Simulation summary

Br$_{5}$ClHfK$_{2}$ (I4mm) by r2SCAN (remark: doubtful) -> hole effective mass (harmonic mean over directions) 1.104 m_e
C$_{4}$Ta$_{4}$V (I4/m) by r2SCAN -> mass per unit volume 12.88 g/cm³, average nearest-neighbor distance ⟨d$_{NN}$⟩ 2.101 Å, lattice parameter a 6.897 Å, unit cell dimension c 4.459 Å, mean V-site bond distance (CN = 4) 2.130 Å
MnSn$_{2}$Zr$_{6}$ (P$\bar{6}$2m), pressure: 8 GPa by SOGGA11 -> near-Fermi-level density of states (DOS, window half-width ≈ 0.2 eV) 1.067 states/eV per atom
TiV$_{2}$W (Immm), -1% (100) biaxial strain by r2SCAN -> volume 14.6 A^3/atom
MgZn2O3 (I-4m2) by PBEsol -> static ε$_{r}$ 8.3
RhZr$_{3}$ (Pm$\bar{3}$n) by HSE06 -> calculated band-gap energy 0.00 eV [experiment: RhZr3 (phase not stated): band gap 0 eV (a metal, no gap)]
S$_{2}$Se$_{2}$Te$_{2}$Ti$_{3}$ (P3m1) by vdW-DF -> near-Fermi-level density of states (DOS, window half-width ≈ 0.2 eV) 0.372 states/eV per atom
SrTaNO2 (P4mm) by HSE06 -> ΔH$_{f}$ -2.45 eV/atom
CuGa$_{2}$NiPd$_{4}$ (P4/mmm) by PBEsol (remark: without LO-TO splitting) -> maximum zone-center phonon frequency (no LO-TO splitting) 240 1/cm
Mg2Y3Al (P-3m1) by HSE12s -> near-Fermi-level density of states (DOS, window half-width ≈ 0.2 eV) 0.732 states/eV per atom
SrAgSn (P-62m) by r2SCAN -> bulk elastic modulus 47 GPa
Mn2CoInN (P4/mmm), +2% biaxial strain in the (001) plane by MN15-L -> net spin moment 1.55 μ_B/atom
CoCuNiZr (Pmmm) by SevenNet-0 (machine-learned potential) -> isotropic shear modulus μ (Hill approximation) 35.33 GPa, Young's modulus E in the Hill approximation 97.11 GPa, ν (Hill average) 0.374, polycrystalline longitudinal sound velocity 4.616 km/s, polycrystalline transverse sound velocity 2.068 km/s, Θ$_{D}$ (elastic) 290.3 K
As$_{3}$Ga$_{7}$N$_{2}$Sb$_{2}$ (R3m) by BEEF-vdW -> near-Fermi-level density of states (DOS, window half-width ≈ 0.4 eV) 0.148 states/eV per atom
Al$_{4}$Co$_{3}$Pt (Im$\bar{3}$m) by HSE06 (remark: doubtful) -> ΔH$_{f}$ -0.73 eV/atom
Co$_{3}$GaNi$_{2}$ (Cmmm) by r2SCAN (remark: doubtful: it includes the strain energy of another functional's geometry) -> ΔH$_{f}$ -0.07 eV/atom